formula; method; bulk elastic modulus [GPa]
layered perovskite Na2La2Ti3O10; r²SCAN; 135